Computed values

crystal, system, functional, remark, result
bare AlN(101̄0) surface, "N atom (bonded to H and 2 Si, and to Al of the surface; donating an H bond to N) of intact adsorbed SiMe3(NHSiMe3), surface concentration Γ = 0.59 nm⁻²", r²SCAN+rVV10, "at best metastable, as a reacted form is lower", d_N-H 1.05 Å; length of the shortest nitrogen–silicon bond 1.81 Å; longest N–Si bond 1.82 Å; N(adsorbate)-Al(surface) bond distance 2.09 Å; donated H-bond length (H···N) 2.01 Å; vertical distance above the highest heavy atom of the adsorbate-free surface 2.0 Å
"β-Si₃N₄(0001) (6.0 NH₂/nm², 6.0 NH/nm²)", "surface N atom (bonded to H and Si, and to Sb of the adsorbate; accepting an H bond from N, donating an H bond to N; level with the adsorbate-free surface's top heavy atom) beside the adsorbed product of the step N-H* + SbCl3 → N-SbCl2* + HCl, surface concentration Γ = 0.67 nm⁻²", r²SCAN+rVV10, the product may have lower forms, "d_N-H 1.02 Å; d_N-Si 1.73 Å; N–Sb bond length to the adsorbate 1.97 Å; accepted H-bond length (H···acceptor, N donor) 2.39 Å; donated H-bond length (H···N) 2.09 Å"